Relaxed structures from a DFT study of the reaction Si-O + H2S → Si-SH + H-O of one molecule with one Si-O bond in amorphous La2Si2O7

They can include metastable forms, forms that only their symmetry keeps from distorting, and reference structures, such as a clean host or a free molecule. Many lattices were held, and may come from another functional. Learned potentials proposed many of the starting structures, and made any amorphous part.

A cell of the film after the reaction (2 H, 20 La, 70 O, 1 S and 20 Si atoms), relaxed in r2SCAN+rVV10:
113
Lattice="11.6534 -0.298 -0.0912 -0.302 11.5676 0.1782 -0.0929 0.1776 11.7196" pbc="T T T"
O 10.501 2.807 0.016
La 6.411 5.58 0.14
O 1.1 7.336 0.124
Si 2.888 10.97 0.165
O 4.821 3.531 0.358
La 9.097 8.607 0.732
La 8.284 2.143 0.778
O 9.769 10.961 1.065
O 10.761 5.864 1.275
O 5.382 8.066 1.405
S 1.944 2.934 1.502
La 3.035 7.53 1.561
O 3.48 11.403 1.599
O 6.158 1.532 1.724
Si 5.468 2.979 1.724
H 2.453 4.193 1.689
O 6.712 4.031 1.952
O 7.492 6.737 2.118
Si 9.977 -0.037 2.404
O 10.895 1.345 2.396
O 7.565 9.313 2.387
O 3.605 5.535 2.54
Si 6.542 8.043 2.537
O 8.479 0.46 2.729
H 0.593 3.691 2.669
Si 10.938 6.584 2.741
O 10.313 8.087 2.706
O 9.074 3.201 2.917
O 2.731 9.322 3.05
O 4.553 3.074 3.071
Si 3.112 10.915 3.102
O 0.881 7.122 3.168
O 1.992 0.034 3.352
Si 10.397 2.504 3.458
O 0.098 3.796 3.522
Si 4.131 4.554 3.714
La 7.853 5.021 3.749
O 10.254 10.539 3.7
O 10.262 5.706 3.888
La 6.56 0.824 4.078
O 6.213 8.005 4.128
La 0.538 9.6 4.103
O 4.237 11.264 4.175
O 5.364 5.148 4.572
La 8.585 9.074 4.626
O 2.869 4.098 4.652
La 1.536 1.847 4.77
O 10.451 1.853 4.91
La 1.054 5.581 5.02
O 7.015 2.606 5.588
O 8.234 6.823 5.599
O 10.62 8.559 5.716
O 8.156 11.161 5.822
O 3.376 1.681 6.004
O 8.789 4.384 6.121
O 0.847 11.008 6.137
O 0.664 3.81 6.273
La 5.775 7.084 6.302
O 1.277 7.782 6.418
O 5.709 11.127 6.367
O 3.283 6.115 6.472
Si 9.125 5.915 6.598
O 10.77 6.116 6.58
O 3.739 8.683 6.634
Si 7.399 3.633 6.779
Si 11.354 7.647 6.794
La 3.484 11.089 6.847
La 4.068 3.709 6.916
La 9.611 1.407 6.973
Si 7.099 10.655 6.972
O 6.285 4.749 7.083
Si 2.775 7.506 7.099
O 7.339 9.07 7.211
O 0.712 1.542 7.254
Si 0.356 11.457 7.629
Si 0.706 3.137 7.734
O 7.805 -0.002 8.113
O 8.048 2.912 8.061
O 8.695 6.174 8.125
O 10.502 11.02 8.147
O 11.253 8.134 8.285
O 10.947 2.985 8.405
O 2.089 3.551 8.395
O 1.505 10.946 8.645
O 4.605 1.964 8.679
O 2.626 7.317 8.749
O 5.239 7.429 8.771
O 4.648 10.785 9.032
La 8.968 8.359 9.112
O 4.139 5.006 9.206
Si 4.02 6.579 9.44
Si 4.96 0.667 9.549
La 9.363 4.302 9.614
Si 7.811 0.162 9.754
La 1.069 9.108 10.129
O 8.97 1.174 10.19
O 6.408 0.788 10.326
La 3.231 3.16 10.395
O 10.38 6.434 10.44
O 7.667 10.219 10.489
La 11.115 0.167 10.594
La 5.492 9.032 10.614
O 3.797 0.715 10.728
O 0.936 2.386 10.664
O 10.5 9.377 10.668
O 7.501 7.621 10.909
O 4.081 6.93 11.029
O 7.759 4.16 11.134
O 0.614 5.024 11.275
O 3.275 9.645 11.461
Si 0.322 3.468 11.68
Si -0.18 6.434 11.658
O 1.2 11.108 11.71

A cell of the film after the reaction (2 H, 20 La, 70 O, 1 S and 20 Si atoms), relaxed in r2SCAN+rVV10:
113
Lattice="11.8269 -0.1896 -0.4347 -0.1991 11.0832 0.3887 -0.4164 0.3654 11.9932" pbc="T T T"
La 5.811 4.226 0.113
O 10.551 5.787 0.587
O 3.463 3.772 0.783
O 0.645 3.943 0.776
O 5.065 6.407 0.775
La 11.431 1.187 1.238
La 7.655 9.964 1.295
H 3.099 7.747 1.491
O 1.498 0.107 1.606
Si 2.083 3.885 1.614
O 7.001 7.735 1.683
O 9.794 8.305 1.661
O 8.615 0.989 1.786
O 6.385 2.599 1.777
La 3.975 1.28 1.868
La 8.774 6.108 2.215
O 1.887 2.422 2.307
Si 5.774 6.855 2.282
O 0.984 8.585 2.273
Si 7.775 2.142 2.532
O 8.846 3.471 2.671
O 6.304 5.364 2.677
S 3.63 7.41 2.697
O 5.732 10.198 2.735
O 1.956 4.958 2.817
Si 1.558 9.952 2.967
O 3.241 10.087 2.984
O 10.798 10.423 2.982
Si 10.022 8.999 3.124
O 11.311 2.42 3.269
O 10.732 5.095 3.43
Si 4.621 9.267 3.488
Si 10.223 3.547 3.638
O 8.525 9.41 3.607
La 0.849 6.77 3.799
O 5.824 7.773 3.823
O 4.137 2.309 3.936
O 7.336 1.8 4.07
O 10.808 8.014 4.166
La 1.982 3.026 4.624
La 5.758 3.804 4.579
O 1.28 9.982 4.579
O 8.463 6.386 4.708
H 5.68 7.224 4.66
La 7.011 10.482 5.039
O 4.692 9.604 5.077
O 9.822 3.482 5.196
O 3.605 4.6 5.468
O 2.609 7.135 5.646
La 11.02 10.368 5.572
O 1.048 5.118 5.818
O 6.048 6.177 5.891
Si 7.566 6.821 5.987
La 10.433 5.605 6.061
Si 2.567 5.614 6.209
O 8.928 10.963 6.254
O 7.294 8.398 6.378
La 2.792 9.43 6.35
O 11.512 1.313 6.61
O 7.179 3.432 6.6
La 9.165 1.966 6.856
O 2.179 2.268 6.854
O 6.758 0.183 7.198
O 8.427 6.229 7.276
O 10.437 8.943 7.354
O 1.161 10.687 7.49
Si 1.184 1.169 7.556
O 3.832 11.062 7.637
Si 5.35 0.654 7.793
O 5.182 2.329 7.775
O 2.974 5.536 7.801
Si 6.467 3.353 8.023
O 10.265 3.979 8.01
La 5.082 6.891 8.011
O -0.12 6.902 8.286
La 8.317 9.519 8.299
Si 11.098 8.06 8.528
O 3.239 8.367 8.507
O 6.035 4.736 8.713
O 9.574 0.382 8.77
La 3.01 3.291 8.815
O 1.733 1.25 9.102
O 7.538 2.562 9.055
Si 11.29 3.735 9.238
O 6.959 7.7 9.277
O 5.164 0.354 9.415
O 1.005 4.363 9.529
La 8.424 5.629 9.564
O 9.88 7.74 9.594
La 1.787 6.729 9.722
O 11.255 2.201 9.774
O 0.458 8.93 9.871
La 2.622 10.215 9.896
Si 10.269 0.937 10.09
O 4.228 6.321 10.342
O 10.564 4.705 10.399
O 4.614 2.772 10.564
Si 7.717 2.393 10.714
Si 5.059 1.232 10.797
Si 6.98 8.044 10.9
O 9.142 1.706 11.054
O 5.451 8.635 11.144
O 8.002 9.259 11.168
O 6.637 1.285 11.294
O 7.561 3.867 11.283
Si 4.249 7.565 11.409
O 2.851 8.338 11.421
O 7.296 6.575 11.532
O 10.728 10.979 11.503
O 4.049 0.435 11.723
Si 11.27 5.413 11.723
O 0.478 6.75 11.731
La 10.88 8.612 11.755
